First-principles data

Crystal  Case  Theory  Remark  Isotropic ⁶⁹Ga hyperfine coupling a [MHz]  Axial ⁶⁹Ga hyperfine coupling b (A∥ = a + 2b) [MHz]
monoclinic Ga2O3  (Li_Ga + Ca_Ga) complex, charge -2, spin 1/2, on the Ga site with 4 O at a mean 1.84 Å and the Ga site with 6 O at a mean 2.00 Å, about C1 symmetry, nucleus: Ga with 6 O at 1.84 to 2.12 Å, 4.14 Å from the atom with the most spin  HSE06 hybrid DFT  the isotropic part lacks core polarization  -6.64  0.54
GaN  (Fe_Ga + Cd_Ga) complex, charge 0, spin 2, about C1 symmetry, nucleus: Ga with 4 N at 1.93 to 1.99 Å, 3.17 Å from the atom with the most spin  HSE06 hybrid DFT  the isotropic part lacks core polarization  12.4  0.39